DFT results

According to PBEsol, KLiZnTe2 [Cm] has a cell volume per atom of 28.5 Å3/atom.